Simulation summary

* O-covered TiN(111) (1 ML O in the sites the next N layer would occupy), 1/3 of the O carrying H, (1,3-cyclohexadiene)(p-cymene)ruthenium adsorbed, lateral cell area: 0.93 nm²: RPBE//r²SCAN+rVV10 (remark: not checked against measurements; crowded by its periodic images) molecular adsorption energy (negative if bound) 0.36 eV
* a-HfO2 with an OH site density of 6.7 sites/nm², reaction [C2H5S2]* + HfCl4 → Cl* + [C2H5S2]HfCl3 at a full inhibitor layer of 1,2-ethanedithiol (bound by ethanedithiol + OH* → C2H5S2* + H2O; 3.3 per nm²), 1.19 nm² supercell, gas pressure 10 Pa: transition-state theory on rev-vdW-DF2//r²SCAN+rVV10 (remark: not checked against measurements; an unconfirmed saddle; one patch of a glass that a learned potential made; the separated products may be too high; with estimated vibrations) log10 of the net rate per site in s⁻¹, ignoring competing reactions (150 °C) 3.8, log10 of the net rate per site in s⁻¹, ignoring competing reactions (250 °C) 3.0, log10 of the net rate per site in s⁻¹, ignoring competing reactions (350 °C) 2.4
* amorphous SiO2 with 4.1 OH per nm², bis(ethylcyclopentadienyl)ruthenium adsorbed on a full inhibitor layer of benzoic acid (bound by PhCOOH + OH* → C7H5O2* + H2O; 3.4 per nm²), less one molecule per cell,, 1.45 nm² cell: transition-state theory on r²SCAN+rVV10 (remark: not checked against measurements; one patch of a glass that a learned potential made; the slab has a lower form; with estimated vibrations) Arrhenius activation energy of molecular desorption (250 °C) 1.13 eV, log10 of the prefactor of molecular desorption in s⁻¹ (250 °C) 18.2, log10 of the rate constant of molecular desorption in s⁻¹ (150 °C) 4.7, log10 of the rate constant of molecular desorption in s⁻¹ (250 °C) 7.3, log10 of the rate constant of molecular desorption in s⁻¹ (350 °C) 9.1
* clean Ru(0001), bis(ethylcyclopentadienyl)ruthenium adsorbed on a full inhibitor layer of benzoic acid (bound by PhCOOH → C7H5O2* + ½ H2; 1.9 per nm²), lateral cell area: 1.57 nm²: transition-state theory on rev-vdW-DF2//r²SCAN+rVV10 (remark: not checked against measurements; with estimated vibrations) Arrhenius activation energy of molecular desorption (250 °C) 0.72 eV, log10 of the rate constant of molecular desorption in s⁻¹ (150 °C) 9.6, log10 of the rate constant of molecular desorption in s⁻¹ (250 °C) 11.3, log10 of the rate constant of molecular desorption in s⁻¹ (350 °C) 12.4
* clean W(110), reaction Hf(NMe2)4 → C8H23HfN4* + H* (by C-H scission; Hf(NMe2)4 = tetrakis(dimethylamido)hafnium) at a full inhibitor layer of CF3C2H4SH (bound by CF3C2H4SH → C3H4SF3* + ½ H2; 6.1 per nm²), less one molecule per cell,, 1.48 nm² supercell, gas pressure 10 Pa: transition-state theory on r²SCAN+rVV10 (remark: not checked against measurements; the reference layer relaxed to a lower form; with estimated vibrations) log10 of the net rate per site in s⁻¹, ignoring competing reactions (150 °C) -27.6, log10 of the net rate per site in s⁻¹, ignoring competing reactions (250 °C) -23.6, log10 of the net rate per site in s⁻¹, ignoring competing reactions (350 °C) -20.9
* bare Cu(110), MoCl5 adsorbed on a full inhibitor layer of aniline (bound by aniline → C6H6N* + ½ H2; 3.7 per nm²), 1.08 nm² cell, gas at 10 Pa: transition-state theory on rev-vdW-DF2//r²SCAN+rVV10 (remark: not checked against measurements; each molecule is taken to wait as the bound ion; it binds more strongly between the inhibitors; the adsorbed precursor is ionized, so this holds only at about one per cell; with estimated vibrations) log10 of the equilibrium fractional coverage by the intact molecule, ignoring reactions (400 °C) -5.1